Computed values

We ran BEEF-vdW on Fe$_{5}$Pt$_{4}$Ni (space group P4/mmm) (-1.5% uniaxial strain along [001]) and found that its electronic density of states near the Fermi level (within about 0.2 eV) is 0.703 states/eV per atom, its spin polarization around the Fermi energy is -48.34 % and its maximum site-projected spin moment is 2.854 μ_B.
We ran GGA-PBEsol on ordered Mg$_{0.25}$Cd$_{0.25}$Zn$_{0.5}$S (space group I$\bar{4}$2m) (+1.5% biaxial strain in the (001) plane) and found that its calculated VBM–CBM gap is 1.95 eV.
When Pb2Mg2SSe3 (space group P3m1) is calculated with GGA-PBEsol, the calculated direct gap E$_{g}$,dir is 1.480 eV.
When Sc$_{2}$CuAl$_{3}$ (space group P3m1) is calculated with GGA-PBEsol, the lowest Γ-point phonon frequency excluding acoustic modes (imaginary reported as negative) is 79.08 cm^-1.